Calculated properties

With a mean-field microkinetic model on rev-vdW-DF2 (worse than guessing on published processes), we obtain for thermal ALD of WSi2 on Si-terminated tetragonal WSi2(112) from W((CH3)3CN)2(N(CH3)2)2, then SiH4 (doses: 10 Pa for 2 s then 100 Pa for 10 s, with 5 s purges) (remark: this model missed its lab check; growth from the precursor alone may be false; the model has no sink for the precursor's carbon, so any that stays limits growth; saturation is unsure, as dense layers rebuild the surface; no growth of WSi2, with solid Si3N4 favoured; that may be false, as this functional puts deposition too far uphill) a net GPC (Si, 100 °C) of 0.00 atoms/nm², a net GPC (W, 100 °C) of 0.00 atoms/nm², a net GPC (Si, 400 °C) of 0.00 atoms/nm² and a net GPC (W, 400 °C) of 0.00 atoms/nm².
With a mean-field microkinetic model on optB88-vdW//rev-vdW-DF2 (worse than guessing on published processes), we obtain for thermal ALD of TiSi2 on Si-terminated C54-TiSi2(111) from TiF4, then SiH4, then H2 (doses: 10 Pa for 2 s then 100 Pa for 10 s then 100 Pa for 10 s, with 5 s purges) (remark: this model missed its lab check; some by-products' volatility is assumed; saturation is unsure, as dense layers rebuild the surface; no growth of TiSi2; that may be false, as this functional puts deposition too far uphill; not yet steady) a net GPC (Si, 100 °C) of 0.00 atoms/nm² and a net GPC (Ti, 100 °C) of 0.00 atoms/nm².
With a mean-field microkinetic model on optB88-vdW//rev-vdW-DF2 (worse than guessing on published processes), we obtain for the TaSi<sub>2</sub> film grown by thermal ALD from sequential TaBr<sub>5</sub> and SiH<sub>3</sub>Cl exposures, in that order, on Si-terminated TaSi<sub>2</sub>(10-12) (doses: 10 Pa for 2 s then 100 Pa for 10 s, with 5 s purges) (remark: this model missed its lab check; some by-products' volatility is assumed; saturation is unsure, as dense layers rebuild the surface; no growth of TaSi2; that may be false, as this functional puts deposition too far uphill) a net GPC (Si, 100 °C) of 0.00 atoms/nm² and a net GPC (Ta, 100 °C) of 0.00 atoms/nm².